First-principles data

Calculations on tetragonal Nb4MoGe3(101) surface [#140] (11.3 Å thick) with DFT-PBEsol yield a work function Φ of 4.13 eV.
With AM05, we obtain for the (100) surface of La2Ag2O5 [C2/m] (12.3 Å film) (remark: doubtful) a work function Φ of 4.83 eV.
Calculations on tetragonal Sc5As4S(100) surface [#87] (8.5 Å thick) with DFT-PBEsol yield a work function Φ of 3.96 eV.
Calculations on the (101) surface of RuAl2 [I4/mmm] (11.7 Å film) with rMGGAC yield a work function Φ of 4.41 eV.
With r2SCAN+SOC, we obtain for orthorhombic HfNb2Sb(001) surface [#63] (7.1 Å thick) a work function Φ of 3.95 eV.
Calculations on tetragonal Ta5Mo3(110) surface [#123] (4.5 Å thick) with DFT (r2SCAN) yield a work function Φ of 4.59 eV.
Calculations on the (100) surface of TaMoO4 [Cmmm] (6.9 Å film) with DFT-PBEsol yield a work function Φ of 4.51 eV.
Calculations on a (100) surface slab of Mo2RuNi (~8 Å slab cut parallel to {110} of the tetragonal parent structure, with Pt occupying the outermost Ni sites) with BEEF-vdW yield a work function Φ of 4.81 eV.
With DFT (LDA), we obtain for monoclinic Pd5Se(100) surface [#12] (7.7 Å thick) a work function Φ of 5.10 eV.
With DFT (LDA), we obtain for the (11-20) surface of YHfP2 [R-3m] (3.8 Å film) a work function Φ of 3.66 eV.
Calculations on orthorhombic ScCuGa2(010) surface [#63] (9.6 Å thick) with DFT-PBEsol yield a work function Φ of 3.73 eV.
With r2SCAN+D3(BJ), we obtain for a two-dimensional structure of monoclinic SbVS4 [#10] (1-layer) a work function Φ of 5.76 eV.
Calculations on the (10-11) surface of Rh2Co3 [R-3m] (8.9 Å film) with DFT-PBEsol yield a work function Φ of 4.70 eV.
With r2SCAN+SOC, we obtain for the (010) surface of TaNbGe4 [C2/m] (10.1 Å film) a work function Φ of 4.53 eV.
With r2SCAN+SOC, we obtain for tetragonal HfTiZnGa(100) surface [#119] (8.2 Å thick) a work function Φ of 4.05 eV.
With DFT-PBEsol, we obtain for a (100) surface slab of Cu8Al (~8 Å slab cut parallel to {110} of the cubic parent structure, with Ag occupying the outermost Cu sites) (remark: doubtful) a work function Φ of 4.34 eV.